Simulation summary

## hexagonal Mg₆In₂Ga (P-62m)
r2SCAN results
remark: metallic, and in good metals electrons carry most of the heat
Pugh ratio (K/G): 2.23
longitudinal wave speed c_L: 4.48 km/s
S-wave velocity V_S: 2.37 km/s
average acoustic velocity: 2.65 km/s
Θ_D: 283 K
minimal lattice thermal conductivity (k_min): 0.66 W/(m·K)

## tetragonal La₂MgNi₃As₄ (P-4m2)
r2SCAN results
remark: metallic, and in good metals electrons carry most of the heat
Pugh ratio (K/G): 2.07
longitudinal wave speed c_L: 4.82 km/s
S-wave velocity V_S: 2.61 km/s
average acoustic velocity: 2.92 km/s
Θ_D: 330 K
minimal lattice thermal conductivity (k_min): 0.81 W/(m·K)

## Ta3NbS6 (P6322)
r2SCAN results
Pugh ratio (K/G): 1.42
longitudinal wave speed c_L: 5.32 km/s
S-wave velocity V_S: 3.21 km/s
average acoustic velocity: 3.55 km/s
Θ_D: 400 K
minimal lattice thermal conductivity (k_min): 0.94 W/(m·K)

## Ba2Mg3Ga2 (C2/m)
r2SCAN results
remark: metallic, and in good metals electrons carry most of the heat
Pugh ratio (K/G): 2.23
longitudinal wave speed c_L: 3.50 km/s
S-wave velocity V_S: 1.85 km/s
average acoustic velocity: 2.07 km/s
Θ_D: 198 K
minimal lattice thermal conductivity (k_min): 0.41 W/(m·K)

## tetragonal CaPd₄Al₈ (I4/mmm)
r2SCAN results
remark: metallic, and in good metals electrons carry most of the heat
Pugh ratio (K/G): 1.66
longitudinal wave speed c_L: 6.43 km/s
S-wave velocity V_S: 3.72 km/s
average acoustic velocity: 4.12 km/s
Θ_D: 486 K
minimal lattice thermal conductivity (k_min): 1.2 W/(m·K)

## C5H8N2O3 (P21)
r2SCAN+rVV10 results
Pugh ratio (K/G): 2.62
longitudinal wave speed c_L: 4.27 km/s
S-wave velocity V_S: 2.15 km/s
average acoustic velocity: 2.41 km/s
Θ_D: 357 K
minimal lattice thermal conductivity (k_min): 1.2 W/(m·K)

## tetragonal V₈Sn (I4/mmm)
r2SCAN results
remark: metallic, and in good metals electrons carry most of the heat
Pugh ratio (K/G): 2.56
longitudinal wave speed c_L: 6.03 km/s
S-wave velocity V_S: 3.05 km/s
average acoustic velocity: 3.42 km/s
Θ_D: 420 K
minimal lattice thermal conductivity (k_min): 1.1 W/(m·K)

## orthorhombic MnFe(PO₄)₂ (Pmn2₁)
r2SCAN+U results
Pugh ratio (K/G): 1.15
longitudinal wave speed c_L: 5.62 km/s
S-wave velocity V_S: 3.57 km/s
average acoustic velocity: 3.93 km/s
Θ_D: 517 K
minimal lattice thermal conductivity (k_min): 1.4 W/(m·K)

## Zr5TaRu4 (P4/mmm)
r2SCAN results
remark: metallic, and in good metals electrons carry most of the heat
Pugh ratio (K/G): 2.16
longitudinal wave speed c_L: 5.46 km/s
S-wave velocity V_S: 2.92 km/s
average acoustic velocity: 3.26 km/s
Θ_D: 371 K
minimal lattice thermal conductivity (k_min): 0.92 W/(m·K)

## Ruddlesden-Popper Sr₃Cr₂O₇ (I4/mmm)
r2SCAN+U results
Pugh ratio (K/G): 1.83
longitudinal wave speed c_L: 6.91 km/s
S-wave velocity V_S: 3.88 km/s
average acoustic velocity: 4.32 km/s
Θ_D: 558 K
minimal lattice thermal conductivity (k_min): 1.5 W/(m·K)

## monoclinic Ba₃Sb₂S₇ (C2/c)
r2SCAN+rVV10 results
Pugh ratio (K/G): 1.60
longitudinal wave speed c_L: 3.56 km/s
S-wave velocity V_S: 2.08 km/s
average acoustic velocity: 2.30 km/s
Θ_D: 223 K
minimal lattice thermal conductivity (k_min): 0.46 W/(m·K)

## orthorhombic Ba₂ZnBiSb (Cmc2₁)
r2SCAN+rVV10 results
Pugh ratio (K/G): 1.91
longitudinal wave speed c_L: 3.02 km/s
S-wave velocity V_S: 1.68 km/s
average acoustic velocity: 1.87 km/s
Θ_D: 167 K
minimal lattice thermal conductivity (k_min): 0.32 W/(m·K)